First-principles data

single Sb adatom on α-cristobalite SiO2(101) with 4.9 F per nm², non-reacted adsorption configuration; r²SCAN+rVV10 (remark: this method missed its lab check); atomic binding energy to the surface, referenced to the atom in vacuum (positive if bound): 0.17 eV
isolated Rh atom on 2×1-reconstructed Si(100) with each dimer atom capped by one F, with any surface reaction taken into account; r²SCAN+rVV10 (remark: this method missed its lab check; an atom lies within the surface; it reacts with the surface, and a lower structure may well be missing); atomic binding energy to the surface, referenced to the atom in vacuum (positive if bound): 4.98 eV
a single Al adatom on TiN(111), with a full layer of NH in the places of the next N, unreacted with the surface; PBEsol (remark: the same calculation in r2SCAN+rVV10 missed its lab check; an idealized termination); atomic binding energy to the surface, referenced to the atom in vacuum (positive if bound): 3.77 eV
single Ir adatom on hydroxylated monoclinic HfO2(-111), with 2.3 terminal OH and 2.3 bridging OH per nm², with any surface reaction taken into account; r²SCAN+rVV10 (remark: this method missed its lab check; it reacts with the surface, and a lower structure may well be missing); atomic binding energy to the surface, referenced to the atom in vacuum (positive if bound): 3.56 eV
a single Sb adatom on a free monolayer of MoS2, with one top S in 16 missing, unreacted with the surface; r²SCAN+rVV10 (remark: this method missed its lab check); atomic binding energy to the surface, referenced to the atom in vacuum (positive if bound): 3.23 eV
single Rh adatom on fluorinated α-Al2O3(0001), with 15.3 bridging F per nm², non-reacted adsorption configuration; rev-vdW-DF2 (remark: the same calculation in r2SCAN+rVV10 missed its lab check); atomic binding energy to the surface, referenced to the atom in vacuum (positive if bound): 0.13 eV